compound  system  method  remark  infrared intensity (per cell, field normal to the surface) [km/mol]
Si(100)-(2×1), with one H on each dimer atom  band of the rock of CH3 bonded to C (mixed with the C-C stretch of CH3 bonded to C; rock of CH3 bonded to N; the 2nd highest in wavenumber of 4 such; 4 modes per cell) at the reacting site after the step Si-H* + Hf(NEtMe)4 → Si-Hf(NEtMe)3* + HNEtMe, 1.2 nm² cell  r2SCAN+rVV10  not checked against measurements; this method's intensities are noisy on Si and Ge, and weak ones by twofold or more; the product may have lower forms  7.1
α-cristobalite SiO2(101) with a single-silanol density of 4.9 nm⁻²  band of the O-H stretch of OH bonded to Si (one mode per cell) at the reacting site before the step O-SiH3* + H2O → O-SiH2(OH)* + H2 (earlier: SiH3(NiPr2) binds at O-H and loses NiPr2 as HNiPr2), cell area 1.6 nm²  DFT-PBEsol  not checked against measurements  69